{"formula": "non-crystalline SiO₂ with 4.1 surface OH groups per square nanometer", "case": "WF6 adsorbed on a full inhibitor layer of bis(dimethylamino)dimethylsilane (bound by SiMe2(NMe2)2 + H* → SiC4H12N* + C2H7N; 2.1 per nm²), 1.45 nm² cell, gas at 10 Pa", "xc": "transition-state theory on r²SCAN+rVV10", "remark": "not checked against measurements; one patch of a glass that a learned potential made; the slab has a lower form; with estimated vibrations", "log10(equilibrium coverage) of the molecularly adsorbed species at 400 °C, as a fraction of sites and with reactions neglected": -9.2}